Computed values

[r2SCAN+rVV10] Au_4 cluster on the clean GaN(10-10) surface, adsorption only, no surface reaction (remark: this method missed its lab check; a larger cell may hold a lower, longer shape): energy of the heaped or upright form less the flat-lying form = 0.03 eV
[rev-vdW-DF2] Ru4 cluster adsorbed on monolayer WSe2, adsorption only, no surface reaction (remark: the same calculation in r2SCAN+rVV10 missed its lab check): energy of the heaped or upright form less the flat-lying form = -0.69 eV
[r2SCAN+rVV10] Al_6 cluster on the clean ZrN(100) surface, adsorption only, no surface reaction (remark: this method missed its lab check): energy of the heaped or upright form less the flat-lying form = 0.67 eV
[RPBE] Co_6 supported on the 0.25 ML (2×2) phase of hcp-bound O on Ru(0001), adsorption only, no surface reaction (remark: the same calculation in r2SCAN+rVV10 missed its lab check; a much lower form may have been missed; a larger cell may hold a lower, longer shape; rests on an intact structure that is metastable against reacting with the surface): energy of the heaped or upright form less the flat-lying form = -0.04 eV
[PBEsol] a 4-atom Ru cluster on Mo(110), unreacted with the surface (remark: the same calculation in r2SCAN+rVV10 missed its lab check): energy of the heaped or upright form less the flat-lying form = 2.62 eV
[r2SCAN+rVV10] a 2-atom Ir cluster on TiN(111), with a full layer of NH in the places of the next N, unreacted with the surface (remark: this method missed its lab check; a lower flat form between the capping groups may have been missed; rests on an intact structure that is metastable against reacting with the surface; an idealized termination): energy of the heaped or upright form less the flat-lying form = -1.48 eV
[r2SCAN+rVV10] Al_6 cluster on the clean GaAs(110) surface, adsorption only, no surface reaction (remark: this method missed its lab check; the flat form isn't level): energy of the heaped or upright form less the flat-lying form = 0.56 eV
[rev-vdW-DF2] Al_2 on the (101) face of α-cristobalite SiO2, single silanol number 4.9 OH/nm², adsorption only, no surface reaction (remark: the same calculation in r2SCAN+rVV10 missed its lab check): energy of the heaped or upright form less the flat-lying form = 0.12 eV
[RPBE] Au3 cluster on Pt(111), adsorption only, no surface reaction (remark: the same calculation in r2SCAN+rVV10 missed its lab check): energy of the heaped or upright form less the flat-lying form = 0.26 eV
[r2SCAN+rVV10] cluster of 6 Ir atoms on freestanding single-layer MoS2 with one S vacancy per 16 top-layer S sites, adsorption only, no surface reaction (remark: this method missed its lab check; the flat form isn't level): energy of the heaped or upright form less the flat-lying form = -1.13 eV
[r2SCAN+rVV10] W6 cluster on Ir(111), adsorption only, no surface reaction (remark: this method missed its lab check; a larger cell may hold a lower, longer shape): energy of the heaped or upright form less the flat-lying form = 0.82 eV
[r2SCAN+rVV10] graphene with an adsorbed Mo_4 cluster, adsorption only, no surface reaction (remark: this method missed its lab check): energy of the heaped or upright form less the flat-lying form = -0.59 eV
[r2SCAN+rVV10] a 6-atom Ru cluster on monolayer MoSe2, unreacted with the surface (remark: this method missed its lab check; the program warned about an electronic state; its magnetic state differs between methods): energy of the heaped or upright form less the flat-lying form = -2.41 eV
[rev-vdW-DF2] adsorbed ruthenium cluster of 4 atoms on clean α-MoO3(010), adsorption only, no surface reaction (remark: the same calculation in r2SCAN+rVV10 missed its lab check; an atom lies within the surface): energy of the heaped or upright form less the flat-lying form = 1.21 eV
[rev-vdW-DF2] W_2 supported on non-terminated Si(100) with a p(2×2) buckled-dimer structure, adsorption only, no surface reaction (remark: the same calculation in r2SCAN+rVV10 missed its lab check; may include a change of the surface itself; an atom lies within the surface; rests on an intact structure that is metastable against reacting with the surface): energy of the heaped or upright form less the flat-lying form = 1.33 eV
[r2SCAN+rVV10] W_6 on ML 1T-HfS2, adsorption only, no surface reaction (remark: this method missed its lab check; rests on an intact structure that is metastable against reacting with the surface; the flat form isn't level): energy of the heaped or upright form less the flat-lying form = -2.91 eV